Compound  Symmetry  Case  Theory  Result  expt.
rhombohedral SrSO3  R3m  -  DFT (r2SCAN)  r2SCAN electronic dielectric constant 3.02  -
MoMn3B4  Pmm2  -  DFT (r2SCAN)  maximum local magnetic moment 2.54 μB; magnetisation μ_0M 1.13 T; unsigned degree of spin polarisation at E_F 7 %; magnetic energy difference ΔE = E_other − E_FM (lowest-energy other order) 8 meV per magnetic atom  -
orthorhombic Rb2TlPdCl5  Cmcm  -  DFT (r2SCAN)  magnetic moment per atom 0.0 Bohr magnetons per atom  -
YPtAs  P63mc  -  DFT (r2SCAN)  calculated density 9.80 g/cc; ΔE vs. competing phases 15 meV/atom; E_coh per atom 5.59 eV atom⁻¹; DOS at E_F 0.24 per eV per atom  -
monoclinic RbNb2MoRe3Te6  Pm  -  DFT (r2SCAN)  calculated band-gap energy 0.5 eV  -
tetragonal ThNi5Be4Si4  I4/mcm  -  DFT (r2SCAN)  average volume per atom 12 Å^3/atom  -
monoclinic FrAsS2  Cc  -  DFT (r2SCAN)  enthalpy of formation -0.8 eV atom⁻¹  -
triclinic LiLu2NbO6  P-1  -  hybrid DFT (HSE06)  average volume per atom 12 Å^3/atom  -
rhombohedral Mn2(CO3)(SO3)  R3  -  r2SCAN+U  calculated density 3.73 g/cc  -
MnCrN2  I-42d  -  DFT (r2SCAN)  maximum local magnetic moment 3.31 μB; magnetisation μ_0M 0.00 T; unsigned degree of spin polarisation at E_F 0.0 %; magnetic energy difference ΔE = E_other − E_FM (lowest-energy other order) -149 meV per magnetic atom  -
monoclinic ordered CaGe0.5Si0.5N2  Pc  -  DFT (r2SCAN)  calculated direct band gap 3.96 eV  -
orthorhombic SrMgSnF6  Pmn21  -  r2SCAN+rVV10  magnetic moment per atom 0.0 Bohr magnetons per atom  -
hexagonal K2CaAu3Bi3  P63/mcm  spin-paired calculation  DFT (r2SCAN)  average volume per atom 31 Å^3/atom  -
orthorhombic Pt4B  Pmma  -  DFT (r2SCAN)  enthalpy of formation -0.2 eV atom⁻¹  -
ZnIn2Te4  I-4  -  r2SCAN with spin-orbit coupling  single-axis share of the spin texture at the conduction band minimum in r²SCAN 50 %; r²SCAN-calculated overall uniaxial share of spin polarisation at the conduction band edge 50 %; valley splitting at the valence band maximum (r2SCAN) 0.000 meV  -
Ag2PdCl6  Fm-3m  -  r2SCAN+rVV10  enthalpy of formation -0.5 eV atom⁻¹  -
orthorhombic CeYSc2O6  Pmn21  temperature: 2400  PET-OMat  average linear CTE (300–2400 K, MD with a universal MLIP) 15.1 ppm/°C  -
BaF2  P63/mmc  -  PBE0  calculated band-gap energy 8.9 eV  BaF2 (Fm-3m): band gap 10.6 eV
rhombohedral NaPt2InO6  R3  -  r2SCAN+rVV10  average volume per atom 12 Å^3/atom  -
hexagonal Cs3Zn4Sb5O18  P-62c  -  r2SCAN+rVV10  calculated density 4.97 g/cc; ΔE vs. competing phases 47 meV/atom; E_coh per atom 4.17 eV atom⁻¹  -
cubic Tl2PaUO6  Fm-3m  -  r2SCAN+U  bulk modulus B_0 148 GPa  -
orthorhombic Fe2O3  Pmma  -  r2SCAN+U  magnetic moment per atom 0.0 Bohr magnetons per atom  Fe2O3 (γ, spinel, Fd-3m): saturation moment per atom 0.46 μB
monoclinic Rb3LuI6  C2  -  r2SCAN+rVV10  calculated density 3.94 g/cc; E_coh per atom 3.19 eV atom⁻¹  -
orthorhombic Ca3Fe2O5Br2  Imm2  -  r2SCAN+rVV10  magnetic moment per atom 0.0 Bohr magnetons per atom  -
cubic Laves phase LaOs2  -  -  DFT (r2SCAN)  calculated density 14.97 g/cc; E_coh per atom 6.75 eV atom⁻¹; DOS at E_F 1.072 per eV per atom  -
tetragonal AgMn2FeSe4  P-42m  -  DFT (r2SCAN)  enthalpy of formation -0.6 eV atom⁻¹  -
monoclinic CeFe10Si2  C2/m  -  DFT (r2SCAN)  enthalpy of formation -0.2 eV atom⁻¹  -
tetragonal Ti3W15In2  P4/mmm  spin-paired calculation  DFT (r2SCAN)  calculated band-gap energy 0.0 eV  -
tetragonal RbTlSe2  I4/mcm  -  DD-RSH-CAM with spin-orbit coupling  calculated band-gap energy 2.2 eV  -
triclinic Si4H9Cl5  P1  -  r2SCAN+D4  calculated direct band gap 3.62 eV  -
orthorhombic AgTaO3  Pnma  -  hybrid DFT (HSE06)  calculated direct band gap 3.43 eV; calculated density 9.20 g/cc; ΔE vs. competing phases 9 meV/atom  AgTaO3 (perovskite type): density 9.244 g/cm³ (X-ray cell volume)
monoclinic Cs2AgBSe4  Pc  -  r2SCAN+rVV10  magnetic moment per atom 0.0 Bohr magnetons per atom  -